HSE06 on r²SCAN geometries gives an O atom (bonded to 1 In, 1 Ga and 2 Zn; 3.74 Å from the defect) at interstitial H (charge +1; as a hydroxyl; nearest metals Ga at 2.4 Å, In at 2.7 Å, Ga at 2.8 Å, Zn at 2.9 Å and Ga at 2.9 Å) in amorphous InGaZnO4 of low density (5.53 g/cm³) (remark: such values missed their lab check; a learned potential made the glass) an electric quadrupole coupling constant C_Q of the O-17 nucleus of 1.19 MHz.
LAK on r²SCAN geometries predicts that an O atom (bonded to 2 In and 1 Ga; 2.77 Å from the defect) at interstitial H (charge -1; as H on metal; nearest metals Zn at 1.7 Å, In at 1.9 Å, In at 3.0 Å, In at 3.3 Å and Ga at 3.4 Å) in amorphous phase of In-Ga-Zn-O with 3:1:1 cation stoichiometry (remark: such values missed their lab check; a learned potential made the glass; usually not the lowest form at this charge) has an electric quadrupole coupling constant C_Q of the O-17 nucleus of 4.25 MHz.
LAK on r²SCAN geometries predicts that an O atom (neighbours Zn at 2.04 Å (which has 5 O), In at 2.06 Å (5 O), Zn at 2.15 Å (5 O), In at 2.21 Å (5 O); 2.55 Å from the defect) at interstitial H (charge -1; as H on metal; nearest metals In at 1.8 Å, Zn at 1.9 Å, In at 2.5 Å, In at 2.8 Å and Zn at 2.8 Å) in a-In-Zn-O (cation ratio In:Zn = 1:1) (remark: such values missed their lab check; a learned potential made the glass; usually not the lowest form at this charge; the sign means little, as η is near 1) has an electric quadrupole coupling constant C_Q of the O-17 nucleus of -2.22 MHz and a quadrupole asymmetry parameter η of 0.94.
r2SCAN gives an O atom (bonded to 3 In and 1 Zn; 3.18 Å from the defect) at interstitial H (charge -1; as a hydroxyl; nearest metals Zn at 2.5 Å, In at 2.8 Å, In at 2.8 Å, Ga at 3.0 Å and Ga at 3.1 Å) in amorphous In-Ga-Zn oxide (In:Ga:Zn = 4:1:1) (remark: such values missed their lab check; a learned potential made the glass; it may ionize in a larger cell; metals trap two of the electrons, and in HSE06 such forms are almost never as stable as charge +1) an electric quadrupole coupling constant C_Q of the O-17 nucleus of -1.83 MHz and a quadrupole asymmetry parameter η of 0.66.
LAK on r²SCAN geometries gives an O atom (bonded to 1 In and 2 Ga; 3.37 Å from the defect) at interstitial H (charge +1; as a hydroxyl; nearest metals Zn at 2.2 Å, Zn at 2.5 Å, In at 2.6 Å, In at 2.8 Å and In at 2.8 Å) in amorphous phase of In-Ga-Zn-O with 1:1:2 cation stoichiometry (remark: such values missed their lab check; a learned potential made the glass) an electric quadrupole coupling constant C_Q of the O-17 nucleus of -3.72 MHz.
LAK on r²SCAN geometries gives an O atom (bonded to 1 In, 2 Ga and 1 Zn at 1.92 to 2.26 Å) in amorphous phase of In-Ga-Zn-O with 2:2:1 cation stoichiometry (defect-free, quenched sample 2) (remark: such values missed their lab check; a learned potential made the glass) an electric quadrupole coupling constant C_Q of the O-17 nucleus of -2.43 MHz.
HSE06 on r²SCAN geometries gives an O atom (bonded to 1 Ga and 2 Zn; 3.12 Å from the defect) at interstitial H (charge +1; as a hydroxyl; nearest metals Ga at 2.4 Å, Zn at 2.5 Å, Zn at 2.5 Å, Ga at 2.7 Å and Ga at 2.8 Å) in a-Ga-Zn-O (cation ratio Ga:Zn = 2:1) (remark: such values missed their lab check; a learned potential made the glass) an electric quadrupole coupling constant C_Q of the O-17 nucleus of 5.72 MHz.
HSE06 on r²SCAN geometries predicts that an O atom (bonded to 2 In, 1 Ga and 1 Zn at 2.00 to 2.24 Å) in amorphous phase of In-Ga-Zn-O with 1:3:2 cation stoichiometry (defect-free, quenched sample 2) (remark: such values missed their lab check; a learned potential made the glass) has an electric quadrupole coupling constant C_Q of the O-17 nucleus of -3.21 MHz.
r2SCAN predicts that an O atom (bonded to 4 In; 2.58 Å from the defect) at an O vacancy (charge +2; the missing O was bonded to 3 In; nearest metals In at 2.2 Å, In at 2.4 Å, In at 2.6 Å, In at 3.2 Å and Zn at 3.3 Å) in a-In-Zn-O (cation ratio In:Zn = 2:1) (remark: such values missed their lab check; a learned potential made the glass; the sign means little, as η is near 1) has an electric quadrupole coupling constant C_Q of the O-17 nucleus of 2.76 MHz and a quadrupole asymmetry parameter η of 0.93.
r2SCAN predicts that an O atom (bonded to 1 In, 2 Ga and 1 Zn; 3.73 Å from the defect) at interstitial H (charge +1; as a hydroxyl; nearest metals Ga at 2.3 Å, Zn at 2.4 Å, Ga at 2.5 Å, Ga at 2.9 Å and In at 3.3 Å) in amorphous In-Ga-Zn oxide (In:Ga:Zn = 2:1:2) (remark: such values missed their lab check; a learned potential made the glass; includes a lasting rearrangement of the glass) has an electric quadrupole coupling constant C_Q of the O-17 nucleus of 3.30 MHz and a quadrupole asymmetry parameter η of 0.52.
HSE06 on r²SCAN geometries gives an O atom (bonded to 2 In and 2 Zn; 3.96 Å from the defect) at an O vacancy holding two H (charge 0; as two H on metals; the missing O was bonded to 4 In; nearest metals In at 2.3 Å, In at 2.6 Å, In at 2.6 Å, In at 2.8 Å and Zn at 3.0 Å) in amorphous In-Zn oxide (In:Zn = 1:2) (remark: such values missed their lab check; a learned potential made the glass) an electric quadrupole coupling constant C_Q of the O-17 nucleus of -2.49 MHz.
r2SCAN gives an O atom (bonded to 1 In and 2 Ga; 2.83 Å from the defect) at interstitial H (charge +1; as a hydroxyl; nearest metals Ga at 2.4 Å, In at 2.7 Å, Ga at 3.0 Å, Ga at 3.0 Å and In at 3.1 Å) in a-In-Ga-O (cation ratio In:Ga = 1:1) (remark: such values missed their lab check; a learned potential made the glass) an electric quadrupole coupling constant C_Q of the O-17 nucleus of 4.85 MHz and a quadrupole asymmetry parameter η of 0.47.